First-principles data

Task: estimate the DFT-r2SCAN result for ZrNbCN [P4/nmm].
Answer: phonon-limited resistivity at 300 K along the best direction in r2SCAN 25.64 μΩ cm, ratio of the highest to the lowest resistivity by direction in r2SCAN 6.53, phonon-limited resistivity at 77 K by Ziman's formula in r2SCAN 4.81 μΩ cm, rise of the phonon-limited resistivity with temperature at 300 K in r2SCAN 0.400 % per K, Drude lifetime of the electrons at 300 K in r2SCAN 3.1 fs and plasma energy in r2SCAN 6.70 eV

Task: estimate the DFT-r2SCAN result for TbBeGe [P63/mmc].
Answer: phonon-limited resistivity at 300 K along the best direction in r2SCAN 18.96 μΩ cm, ratio of the highest to the lowest resistivity by direction in r2SCAN 1.27, phonon-limited resistivity at 77 K by Ziman's formula in r2SCAN 2.53 μΩ cm, rise of the phonon-limited resistivity with temperature at 300 K 0.395 % per K, Drude lifetime of the electrons at 300 K in r2SCAN 11.8 fs and plasma energy in r2SCAN 4.50 eV

Task: estimate the DFT-r2SCAN result for V3CoBe3B2 [P-62m].
Answer: phonon-limited resistivity at 300 K along the best direction in r2SCAN 59.78 μΩ cm, ratio of the highest to the lowest resistivity by direction in r2SCAN 1.32, phonon-limited resistivity at 77 K by Ziman's formula in r2SCAN 4.82 μΩ cm, rise of the phonon-limited resistivity with temperature at 300 K in r2SCAN 0.428 % per K, Drude lifetime of the electrons at 300 K in r2SCAN 8.5 fs and plasma energy in r2SCAN 2.97 eV

Q: What does DFT-r2SCAN give for FeBe4Al [F-43m]?
A: The phonon-limited resistivity at 300 K along the best direction in r2SCAN is 22.59 μΩ cm, the ratio of the highest to the lowest resistivity by direction in r2SCAN is 1.00, the phonon-limited resistivity at 77 K by Ziman's formula in r2SCAN is 1.09 μΩ cm, the rise of the phonon-limited resistivity with temperature at 300 K in r2SCAN is 0.496 % per K, the Drude lifetime of the electrons at 300 K in r2SCAN is 14.8 fs and the plasma energy in r2SCAN is 3.82 eV.